Computed values

- VLiRb₂Cl₆ (C2/m): r²SCAN+U net spin moment 0.20 μ_B/atom
- ZrTi6Mo2 (P-3m1): DFT (r2SCAN) saturation magnetisation μ_0M_s 0.13 T, spin polarization of the density of states at the Fermi level 1 %
- Ir₂LaP (Cmcm), iridium-193 Mössbauer spectra: DFT (r2SCAN) ⟨δ⟩ relative to Ir metal 0.47 mm/s
- TlMgBa (P4/nmm): DFT (r2SCAN) reflectivity (450 nm) 54 %, reflectivity (550 nm) 44 %, reflectivity (633 nm) 49 %, reflectivity (650 nm) 49 %
- Ba8Sr6Ni (R-3): DFT (r2SCAN) elastic constant C15 3.2 GPa
- Ba2Pt3SbO12 (R-3m): DFT (r2SCAN) Drude plasma frequency 1.72 eV, rms Fermi velocity ⟨v_F²⟩^(1/2) 2.30 ×10⁵ m/s, λ × ρ_0 43.4 ×10⁻¹⁶ Ω m², ħω_p,min 1.07 eV, largest intraband plasma frequency 1.97 eV, ρ_0λ along the best axis 36.0 ×10⁻¹⁶ Ω m²
- Na3TaSeS3 (R3m): r²SCAN+rVV10 shifted to the HSE06 gap static index of refraction (electronic only) 1.72, optical dielectric constant 2.96, index of refraction n for 589 nm light 1.79, zero-frequency electronic birefringence Δn(0) 0.033, birefringence (λ = 589 nm) 0.046, Abbe number V_d 14
- AmBO3 (Pnma): DFT (r2SCAN) V_zz(B) 2.72 ×10²¹ V/m², B quadrupolar asymmetry parameter η_Q 0.11, abs(C_Q) for B 2.67 MHz, highest NQR transition frequency for B 1.34 MHz
- Pd₃TiCa₂As₄ (P4̄m2): DFT (r2SCAN) Weiss temperature θ_W 37 K
- HfRa₂Se₂S₂ (I4/mmm): r²SCAN+rVV10 shifted to the HSE06 gap calculated absorption onset relative to the band gap 0.92 eV, photon energy at which the direct absorption coefficient reaches 10 μm⁻¹ 2.70 eV, direct optical absorption coefficient α at λ = 589 nm 0.56 per μm, photovoltaic efficiency limit of a 0.5 μm film from direct optical transitions 16.0 %
- CoLu₂BaO₅ (Pnma): r²SCAN+U calculated E_g^dir 2.91 eV
- UY₂Rb₂Se₆ (C2/m): r²SCAN+rVV10 U spin moment magnitude (with SOC) 1.86 μB